Simulation summary

* Dy3Au3Sb4 [I-43d, cubic]: GGA-PBE density 10.61 g/cm³, energy above competing phases -52 meV/atom
* Cu2PdO3 [C2/c, monoclinic]: r2SCAN meta-GGA density 6.89 g/cm³, cohesive energy 4.13 eV/atom
* Li7Si2O6(AsO4) [Pmn21, orthorhombic]: r2SCAN meta-GGA density 2.79 g/cm³, energy above competing phases 17 meV/atom, cohesive energy 5.04 eV/atom
* KLi3Te2 [P4/nmm, tetragonal]: r2SCAN meta-GGA density 3.29 g/cm³, energy above competing phases 6 meV/atom, cohesive energy 2.91 eV/atom
* Ac2HAsO2 [P3m1]: r2SCAN meta-GGA density 7.76 g/cm³, energy above competing phases 95 meV/atom
* BaZr(BO3)2 [P-31c, trigonal]: r2SCAN meta-GGA density 4.35 g/cm³, energy above competing phases -26 meV/atom, cohesive energy 6.89 eV/atom
* wurtzite MnO [P63mc]: r²SCAN+U+rVV10 density 4.48 g/cm³, energy above competing phases 28 meV/atom; vs experimental value: MnO (Fm-3m): density 5.39 g/cm³ (single crystal, 298 K)
* K2Ge2O5 [R3]: r2SCAN meta-GGA density 3.58 g/cm³, energy above competing phases 33 meV/atom, cohesive energy 4.52 eV/atom
* PtBe5 [F-43m, cubic]: r2SCAN meta-GGA density 7.53 g/cm³, energy above competing phases -144 meV/atom, cohesive energy 4.60 eV/atom
* CdS2O7 [C2/c, monoclinic]: r2SCAN meta-GGA density 3.30 g/cm³, energy above competing phases 11 meV/atom, cohesive energy 4.09 eV/atom
* WNCl2 [Imm2, orthorhombic]: r²SCAN+U+rVV10 density 5.54 g/cm³, energy above competing phases 205 meV/atom
* 1H-CaAlSi [P-6m2, hexagonal]: r²SCAN+rVV10 density 2.38 g/cm³, energy above competing phases -3 meV/atom, cohesive energy 4.04 eV/atom, states at Fermi level 0.32 per eV per atom
* Ca5UC4 [C2, monoclinic]: GGA-PBE density 3.81 g/cm³, energy above competing phases 256 meV/atom, cohesive energy 4.51 eV/atom, states at Fermi level 0.38 per eV per atom
* Fe4Co3As [Im-3m, cubic]: r2SCAN meta-GGA density 8.39 g/cm³, energy above competing phases 194 meV/atom, cohesive energy 4.48 eV/atom, states at Fermi level 0.72 per eV per atom
* CsMnI3 [P63/mmc, hexagonal]: r²SCAN+rVV10 density 4.83 g/cm³, energy above competing phases -18 meV/atom, cohesive energy 2.96 eV/atom
* TlMn3Te4 [P63/mmc]: r2SCAN meta-GGA density 6.78 g/cm³, cohesive energy 3.09 eV/atom, states at Fermi level 0.41 per eV per atom